trigonal Y<sub>2</sub>S<sub>2</sub>Se in #164 | r2SCAN+rVV10 (remark: doubtful: it includes the strain energy of another functional's geometry) | formation enthalpy: -1.9 eV per atom
tetragonal ZrZnO<sub>2</sub>Se in #123 | MACE-MPA-0 (machine-learned potential) | formation enthalpy: -1.7 eV per atom
cubic TaAlPb<sub>2</sub>O<sub>6</sub> in #225 | r2SCAN+rVV10 | formation enthalpy: -2.5 eV per atom
Mg3Zn2O5 in R-3m | DFT-LDA (remark: doubtful: it includes the strain energy of another functional's geometry) | formation enthalpy: -2.5 eV per atom
monoclinic Nb<sub>5</sub>Ta<sub>2</sub>C<sub>7</sub> in #12 | MACE-MPA-0 (machine-learned potential) | formation enthalpy: -0.6 eV per atom
tetragonal Mo<sub>2</sub>W<sub>2</sub>GeSi<sub>7</sub> in #99 | DFT (PBE) | formation enthalpy: -0.4 eV per atom
hexagonal Fe<sub>2</sub>GeSi in #187 | r2SCAN meta-GGA (remark: doubtful: it includes the strain energy of another functional's geometry) | formation enthalpy: 0.0 eV per atom
trigonal MoTaVC<sub>3</sub> in #156 | DFT (PBEsol) | formation enthalpy: -0.4 eV per atom
thortveitite-type Y<sub>2</sub>Si<sub>2</sub>O<sub>7</sub> | RPBE (remark: doubtful: it includes the strain energy of another functional's geometry) | formation enthalpy: -3.1 eV per atom
WMo3S7Te in P3m1 | DFT-LDA (remark: doubtful: it includes the strain energy of another functional's geometry) | formation enthalpy: -0.9 eV per atom
HfTaCSi in R3m | SCAN (remark: doubtful: it includes the strain energy of another functional's geometry) | formation enthalpy: -0.5 eV per atom
AgCuSn2 in Pmm2 | PET-MAD-S 1.6 (machine-learned potential) | formation enthalpy: 0.2 eV per atom